Simulation summary

| crystal | symmetry | system | theory | density of states within about 0.2 eV of the Fermi level [states/eV per atom] | mean Fermi velocity [10⁵ m/s] | energy relative to the C2/m structure [meV/atom] |
|---|---|---|---|---|---|---|
| CoGe | P63/mmc | started as P63/mmc | r2SCAN+rVV10 | 0.529 | 5.197 | 59.10 |